{"formula": "monoclinic Hf0.5Zr0.5O2, space group P21/c", "case": "coherent with the (011) plane of the polar phase at +3% biaxial strain, in its own most stable orientation, one SQS supercell (Hf16Zr16O64)", "xc": "r²SCAN+rVV10", "Q_Bader(Hf), mean [e]": 2.72, "Q_Bader(Zr), mean [e]": 2.68, "Q_Bader(O), mean [e]": -1.35}
{"formula": "antipolar orthorhombic (Pbca) HfO2", "case": "clamped to the polar phase's (001) plane at -2% biaxial strain, in its own lowest orientation", "xc": "r²SCAN+rVV10", "Q_Bader(Hf), mean [e]": 2.73, "Q_Bader(O), mean [e]": -1.36}
{"formula": "polar orthorhombic (Pca21) HfO2 with uncompensated vacancies on 1.56% of the O sites", "case": "(111) film at +2% biaxial strain, Hf32O63 cell", "xc": "r²SCAN+rVV10", "Q_Bader(Hf), mean [e]": 2.70, "Q_Bader(O), mean [e]": -1.37}